First-principles data

Crystal; Symmetry; Case; Method; Remark; Work function [eV]; expt.
TaSe2; -; neutral Se vacancy in a sheet, 36-atom cell; r²SCAN; doubtful; 4.84; -
orthorhombic iron diantimonide (FeSb2); Pnnm; (001) surface, film 4.7 angstroms in thickness; PBEsol; doubtful; 4.39; -
tetragonal Mo3Nb2; I4/mmm; (110) surface, film 6.7 angstroms in thickness; r²SCAN; -; 4.60; -
hexagonal AlNbTiC; P-6m2; (11-20) surface, film 7.7 angstroms in thickness; r²SCAN; -; 3.41; -
tetragonal CuZrSiAs; P4/nmm; (100) surface, film 3.6 angstroms in thickness; PBEsol; -; 4.77; -
rock-salt InAs; Fm-3m; (001) surface, 17.3 Å film; PBE; -; 4.53; InAs (zincblende, F-43m): work function = 4.55 eV
1T-cobalt ditelluride; -; 2D form, 2-layer; LDA; -; 5.05; -
monoclinic VNbSnS6; Cm; 2D form, 1-layer-thick film; PBE+D3(BJ); -; 5.84; -
hexagonal Co2PBr; P-6m2; (11-20) surface, film 9.8 angstroms in thickness; PBEsol; -; 4.93; -
tetragonal Ni2Ta; I4/mmm; (110) surface, film 9.0 angstroms in thickness; PBEsol; -; 4.40; -
trigonal Cu2AsBr; P3m1; (11-20) surface, film 8.9 angstroms in thickness; RPBE; -; 4.48; -
Pt3Mn; -; slab model of the (111) surface, thickness ~9 Å, Mo replacing the outermost Mn atoms; PBEsol; -; 5.53; -
B2 cobalt monosilicide; -; (110) surface, film 9.7 angstroms in thickness; PBEsol; -; 4.91; CoSi (P213): work function = 4.87 eV (polycrystal)
CuAl2-type NiTa2; I4/mcm; (101) surface, film 5.6 angstroms in thickness; PBE; -; 3.68; -
PtPdSi2; Pmc21; (010) surface, 18.2 Å film; PBEsol; -; 4.86; -
SnNiCuAg; -; slab model of the (110) surface, ≈9-Å-thick layer; r²SCAN+SOC; -; 4.43; -